compound  system  functional  remark  log10 of the rate constant of crossing the barrier in s⁻¹ (400 °C)  log10 of the rate constant of crossing the barrier in s⁻¹ (600 °C)  log10 of the rate constant of crossing the barrier in s⁻¹ (800 °C)  log10 of the rate constant of crossing the barrier in s⁻¹ (1000 °C)
otherwise uncovered Si(001)-2×1 surface, one Ge atom buried just below the reacting site  reaction SiH2Cl* → SiH2* + Cl* (decomposition of an adsorbed fragment; the group's Cl moves to a surface Si atom that is three or more bonds from its site, and its Si atom bonds to a surface Si atom that is two bonds from its site) at the two atoms of one dimer (Si-SiH2Cl and Si-Cl), lateral cell area of 2.36 nm²  transition-state theory on r²SCAN+rVV10  this method missed its lab check on barriers; a state with two lone dangling bonds may have a lower, spin-polarized form  7.3  8.4  9.0  9.5
otherwise clean Si(001)-2×1 under +1.5% in-plane strain  reaction SiH3* → SiH2* + H* (decomposition of an adsorbed fragment; the group's H moves to a surface Si atom that is three or more bonds from its site, and its Si atom bonds to a surface Si atom that is two bonds from its site) at the two atoms of one dimer (Si-SiH3 and Si-H), lateral cell area of 2.44 nm²  transition-state theory on HSE06-D3(BJ)//r²SCAN+rVV10  r2SCAN+rVV10 missed its lab check on barriers; a bare dimer is flat rather than buckled in some state; a lower path may exist; a spin crossing wasn't calculated; on this stretched face a flat dimer may be lower  5.6  7.2  8.2  8.9